We ran DFT-PBEsol on CaCdCu4O6 (space group Pmm2) (-0.5% biaxial strain in the (001) plane) and found that its volume is 11.9 Å³/atom.
We ran DFT-PBEsol on RaMnTeO6 (space group P312) and found that its volume is 15.0 Å³/atom.
When Zr2TiPt4Si4 (space group Immm) (+1.2% uniaxial strain along [010]) is calculated with DFT-r2SCAN, the longest distance from Si to its first shell of neighbours is 2.982 Å and the mean transverse strain is -0.333 %.
We ran DFT-HSE06 on AuScSe2 (space group P3m1) (on the lattice of AgScSe2) and found that its calculated smallest direct gap is 1.615 eV and its hole mass (harmonic mean over directions) is 0.323 m_e.